DFT results

DD-PBE0 on HSE06 geometries predicts that the oxygen–aluminum complex (Oᵢ–Al_Y) in cubic Y₂O₃ (charge +1, spin 1/2, on the Y site with 6 O at a mean 2.28 Å, about C1 symmetry, nucleus: Y with 6 O at 2.22 to 2.36 Å, 2.32 Å from the atom with the most spin) (remark: this charge is never the stable one; the isotropic part lacks core polarization) has an isotropic ⁸⁹Y hyperfine coupling a of 5.66 MHz and an axial ⁸⁹Y hyperfine coupling b (A∥ = a + 2b) of 0.16 MHz.